Simulation summary

Formula, Space group, System, experiment, Functional, Calculated VBM–CBM gap [eV]
Y3AsS2, Immm, "(100) surface, t_film = 5.9 Å", -, HSE06, 0.0
Ta2Te3, P21/m, -, -, HSE06+D3(BJ), 0.0
Al2B2P3Sb, R3m, "(11-20) surface, t_film = 7.3 Å", -, GGA-PBEsol, 0.5
HgP2, Pna21, -, -, HSE06, 1.9
PtTeCl2, P-1, "sheet, 4 layers", -, vdW-DF-cx, 1.2
ordered W0.2Mo0.8S2, Cm, -, "W0.2Mo0.8S2 (alloy, P63/mmc): optical gap 1.82 eV (monolayer, PL emission energy, photoluminescence)", r2SCAN+D3(BJ), 1.0
double perovskite Sr2LuNbO6, -, "(010) surface, t_film = 5.8 Å", -, r²SCAN, 3.5
ScNbP, Pnma, "(010) surface, 7.1 Å film", -, HSE06, 0.0
Sn2ZnO3, Pmmn, "free-standing 2D crystal, 2L", -, HSE06+D3, 2.2
Zr2Pt2TeS2Se5, Pm, -, -, LDA, 0.0
Ta8Co3NiAl12, R-3m, -, -, GGA-PBEsol, 0.0
TiNb2Ga2, -, "(100)-oriented slab, thickness t ≈ 14 Å (ordered-cell indices), Al substitution at the outermost Ga sites", -, HSE06, 0.0
ZrVSb, I4/mmm, "(001) surface, t_film = 14.3 Å", -, r²SCAN, 0.0
NaLiMnBr2Cl2, Pm, -, -, HSE06, 4.7
GdCuO3, Pnma, -, -, HISS, 2.1
YSc2ZrSb2, I4mm, "(100) surface, t_film = 6.2 Å", -, HSE12s, 0.0
Nb3WMo8, Immm, "(001) surface, t_film = 4.7 Å", -, HSE06, 0.0
HfPt2S6, R-3, "sheet, 3 layers", -, HISS+SOC, 2.7
Cd2Hf2Pt3, Cm, -, -, HSE06, 0.0
ordered Sn0.25Si0.75O2, P3m1, -, -, GGA-PBEsol, 3.2
Ti4CoBi2, I4/mcm, "(101) surface, t_film = 8.7 Å", -, HSEsol, 0.0
cadmium telluride, Pbca, -, CdTe (F-43m): band gap 1.45 eV (bulk), r²SCAN, 1.3
CsHSe, -, "(100)-oriented slab, thickness t ≈ 10 Å (ordered-cell indices), Na substitution at the outermost Cs sites", -, HISS+SOC, 3.8
Ca3Ga4Al2, C2/m, "(010) surface, t_film = 8.8 Å", -, r2SCAN+SOC, 0.0
Ti5Te4, I4/m, "(110) surface, t_film = 21.4 Å", -, HSE06, 0.0
NaAuSe2, P21/c, "(100) surface, t_film = 13.6 Å", -, r²SCAN, 1.1
Y4Ag4Se3STe4, Pm, -, -, HSE06, 2.3
Cr3B2, P4/mbm, -, "Cr3B2 (phase not stated): band gap 0 eV (metallic, no gap)", HISS, 0.0
AgAuSn, F-43m, "(110) surface, 13.6 Å film", -, r²SCAN, 0.0
Sr2PbSnO6, P21/c, -, -, HSE06, 2.4
Ti2NbGe6, -, "(001) film, about 14 Å thick ({0001} on the underlying hexagonal axes), with Mo for the outermost Ti", -, r²SCAN, 0.0
In3Se4, C2/m, "(110) surface, t_film = 11.4 Å", "In3Se4 (phase not stated): optical gap 0.55 eV (approximate, self-doped n-type)", HSE06, 0.0